DFT results

A neutral interstitial Li atom (Li(i)) in trigonal Te (P3121) (27-atom cell, from the pure elements) was studied in DFT-LDA (remark: doubtful: it includes the strain energy of another functional's geometry), where its E_form equals -0.86 eV.

A sheet of TiSnPtS6 (R3) (3 layers) was studied in r²SCAN+rVV10 (remark: doubtful: the cells may differ in a second way, such as a distortion that only some of them made, so their differences needn't come from the stated change), where its EA equals 5.69 eV.

Within r²SCAN+SOC, Ta5Mo (C2/m) is found to have a mean density of states in a window of roughly ±0.2 eV centred on E_F of 1.103 states/eV per atom.

RhAu8 (I4/mmm) was studied in r2SCAN meta-GGA, where its mean atomic volume equals 17.1 Å³ per atom.

rhombohedral ordered CoSe0.75S1.25 (R3) was studied in r2SCAN meta-GGA, where its mean atomic volume equals 14.5 Å³ per atom.

Within BEEF-vdW, a neutral interstitial O atom (O(i)) in tetragonal Ru3IrCu2Al6 (P4/mmm) (48-atom cell, from the pure elements) (remark: doubtful: it includes the strain energy of another functional's geometry) is found to have an E_form of -1.77 eV.

S on the N site (S(N)) in cubic Ti3Zn3N (Fd-3m) (1 in 4) was studied in MS-B86bl, where its mean density of states in a window of roughly ±0.4 eV centred on E_F equals 0.672 states/eV per atom.

trigonal LiCrSe2 (P-3m1) was studied in r2SCAN meta-GGA, where its largest single-site spin moment (m_max) equals 3.057 μ_B.